Calculations on the removal of one surface atom as Ga(g) on GaAs(110) surface carrying 4.4 adsorbed oxygen atoms per nm², with no adsorbates beforehand (1.35 nm² cell) with RPBE//r2SCAN+rVV10 (remark: not checked against measurements; a rebuilt layer, which a real surface needn't reach; an upper bound) yield a ΔE_removal at the most favorable site found, with any ligands drawn from the surface of 4.57 eV.
With rev-vdW-DF2//r2SCAN+rVV10, we obtain for the removal of one surface atom as YBr3(g) on initially clean bixbyite Y2O3(111) with 3.1 O atoms per nm² each replaced by 2 Br (1.94 nm² cell) (remark: not checked against measurements; a rebuilt layer, which a real surface needn't reach; an upper bound) a ΔE_removal at the most favorable site found, with any ligands drawn from the surface of 6.81 eV.
Calculations on the removal of one surface atom as SiF3(g) on Si(111), with one F on each top Si atom, after adsorbing 3.5 F per nm² (1.15 nm² cell) with r2SCAN+rVV10 (remark: not checked against measurements; a rebuilt layer, which a real surface needn't reach; an upper bound) yield a ΔE_removal at the most favorable site found, with any ligands drawn from the surface of 3.20 eV.
With rev-vdW-DF2//r2SCAN+rVV10, we obtain for the removal of one surface atom as CuCl(g) on initially clean Cu2O(111) with 14.5 adsorbed HCl molecules per nm² (1.24 nm² cell) (remark: not checked against measurements; a rebuilt layer, which a real surface needn't reach; an upper bound) a ΔE_removal at the most favorable site found, with any ligands drawn from the surface of 2.10 eV.
Calculations on the removal of one surface atom as GeH3(g) on Ge(111), with one H on each top Ge atom, after adsorbing 9.6 H per nm² (1.25 nm² cell) with r2SCAN+rVV10 (remark: not checked against measurements; a rebuilt layer, which a real surface needn't reach; an upper bound) yield a ΔE_removal at the most favorable site found, with any ligands drawn from the surface of 3.13 eV.
With r2SCAN+rVV10, we obtain for the removal of one surface atom as CF(g) on initially bare diamond(100), with symmetric dimers (2×1), after adsorbing 1.0 HF per nm² (1.01 nm² cell) (remark: not checked against measurements; an upper bound; its electronic state is in doubt; r2SCAN+rVV10's magnetism here may be an artefact) a ΔE_removal at the most favorable site found, with any ligands drawn from the surface of 8.30 eV.
Calculations on the removal of one surface atom as Ir(g) on I adsorbed on clean Ir(100), coverage 3.4 nm⁻² (1.18 nm² cell) with RPBE//r2SCAN+rVV10 (remark: not checked against measurements; an upper bound) yield a ΔE_removal at the most favorable site found, with any ligands drawn from the surface of 6.72 eV.
Calculations on the removal of one surface atom as GaCl3(g) on GaN(0001) with 75% of the surface Ga atoms terminated by NH2 and 25% by NH3, after replacement of 5.7 NH2/nm² with Cl (1.05 nm² cell) with HSE06//r2SCAN+rVV10 (remark: not checked against measurements; an upper bound; the polar slab has an unscreened field) yield a ΔE_removal at the most favorable site found, with any ligands drawn from the surface of 5.01 eV.
With rev-vdW-DF2//r2SCAN+rVV10, we obtain for the removal of one surface atom as Mo(g) on initially bare Mo(100), after adsorbing 1.3 Br per nm² (0.79 nm² cell) (remark: not checked against measurements; a rebuilt layer, which a real surface needn't reach; an upper bound; r2SCAN+rVV10's magnetism here may be an artefact) a ΔE_removal at the most favorable site found, with any ligands drawn from the surface of 7.15 eV.
With HSE06//r2SCAN+rVV10, we obtain for the removal of one surface atom as WO2F2(g) on initially clean m-WO3(001) with an adsorbed HF density of 2.8 × 10¹⁴ cm⁻² (1.08 nm² cell) (remark: not checked against measurements; an upper bound) a ΔE_removal at the most favorable site found, with any ligands drawn from the surface of 2.84 eV.
With rev-vdW-DF2//r2SCAN+rVV10, we obtain for the removal of one surface atom as InF(g) on initially bare InP(110), after adsorbing 20.4 F per nm² (1.47 nm² cell) (remark: not checked against measurements; a rebuilt layer, which a real surface needn't reach; an upper bound) a ΔE_removal at the most favorable site found, with any ligands drawn from the surface of 3.45 eV.
With r2SCAN+rVV10, we obtain for the removal of one surface atom as Co(g) on CoSi2(111) with Si–Co–Si trilayer termination and 0.9 S atoms nm⁻² adsorbed on the initially clean surface (1.10 nm² cell) (remark: not checked against measurements; an upper bound) a ΔE_removal at the most favorable site found, with any ligands drawn from the surface of 5.62 eV.
Calculations on the removal of one surface atom as Pd(g) on O adsorbed on clean Pd(111), coverage 1.3 nm⁻² (0.79 nm² cell) with RPBE//r2SCAN+rVV10 (remark: not checked against measurements; an upper bound; its electronic state is in doubt; r2SCAN+rVV10's magnetism here may be an artefact) yield a ΔE_removal at the most favorable site found, with any ligands drawn from the surface of 3.99 eV.
With RPBE//r2SCAN+rVV10, we obtain for the removal of one surface atom as SiF4(g) on rearranged form of bare β-Si3N4(0001), after adsorbing 4.7 HF per nm² (1.50 nm² cell) (remark: not checked against measurements; a rebuilt layer, which a real surface needn't reach; an upper bound) a ΔE_removal at the most favorable site found, with any ligands drawn from the surface of 7.21 eV.
Calculations on the removal of one surface atom as SnBr4(g) on hydroxylated rutile SnO2(110) carrying 4.7 atop and 4.7 bridging OH per square nanometre, after 4.7 OH per square nanometre were swapped for Br (1.29 nm² cell) with r2SCAN+rVV10 (remark: not checked against measurements; an upper bound; sensitive to the slab's thickness) yield a ΔE_removal at the most favorable site found, with any ligands drawn from the surface of 6.22 eV.
With RPBE//r2SCAN+rVV10, we obtain for the removal of one surface atom as CuF2(g) on F adsorbed on clean Cu(100), coverage 11.8 nm⁻² (1.01 nm² cell) (remark: not checked against measurements; a rebuilt layer, which a real surface needn't reach; an upper bound) a ΔE_removal at the most favorable site found, with any ligands drawn from the surface of 1.23 eV.
With HSE06//r2SCAN+rVV10, we obtain for the removal of one surface atom as AlF3(g) on hydroxylated α-Al2O3(1-102), with 4.1 terminal OH and 4.1 bridging OH per nm², after adsorbing 6.6 HF per nm² (1.22 nm² cell) (remark: not checked against measurements; a rebuilt layer, which a real surface needn't reach; an upper bound; the starting surface has a lower form) a ΔE_removal at the most favorable site found, with any ligands drawn from the surface of 4.60 eV.
Calculations on the removal of one surface atom as W(g) on initially bare W(110), after adsorbing 4.7 N per nm² (0.85 nm² cell) with rev-vdW-DF2//r2SCAN+rVV10 (remark: not checked against measurements; an upper bound) yield a ΔE_removal at the most favorable site found, with any ligands drawn from the surface of 9.78 eV.
With r2SCAN+rVV10, we obtain for the removal of one surface atom as CCl4(g) on 4H-SiC(11-20) + 7.5 HCl/nm² (adsorbed on the bare surface) (1.07 nm² cell) (remark: not checked against measurements; an upper bound) a ΔE_removal at the most favorable site found, with any ligands drawn from the surface of 14.26 eV.
With r2SCAN+rVV10, we obtain for the removal of one surface atom as AuF(g) on F adsorbed on clean Au(100), coverage 8.9 nm⁻² (1.34 nm² cell) (remark: not checked against measurements; a rebuilt layer, which a real surface needn't reach; an upper bound) a ΔE_removal at the most favorable site found, with any ligands drawn from the surface of 3.32 eV.
Calculations on the removal of one surface atom as MgF2(g) on hydroxyl-terminated MgO(111) slab with 13.1 bridging OH per nm², modified by substituting F for 9.8 OH per nm² (0.92 nm² cell) with RPBE//r2SCAN+rVV10 (remark: not checked against measurements; an upper bound) yield a ΔE_removal at the most favorable site found, with any ligands drawn from the surface of 4.98 eV.
Calculations on the removal of one surface atom as TiI(g) on TiN(100) surface carrying 8.4 adsorbed iodine atoms per nm², with no adsorbates beforehand (0.71 nm² cell) with rev-vdW-DF2//r2SCAN+rVV10 (remark: not checked against measurements; an upper bound) yield a ΔE_removal at the most favorable site found, with any ligands drawn from the surface of 7.58 eV.
With RPBE//r2SCAN+rVV10, we obtain for the removal of one surface atom as NbH(g) on NbN(100) surface carrying 5.2 adsorbed hydrogen atoms per nm², with no adsorbates beforehand (0.78 nm² cell) (remark: not checked against measurements; a rebuilt layer, which a real surface needn't reach; an upper bound) a ΔE_removal at the most favorable site found, with any ligands drawn from the surface of 6.97 eV.
Calculations on the removal of one surface atom as InCl(g) on initially bare In0.5Ga0.5As(110), after adsorbing 8.2 Cl per nm² (1.46 nm² cell) with rev-vdW-DF2//r2SCAN+rVV10 (remark: not checked against measurements; a rebuilt layer, which a real surface needn't reach; an upper bound; the alloy is an ordered stand-in) yield a ΔE_removal at the most favorable site found, with any ligands drawn from the surface of 1.09 eV.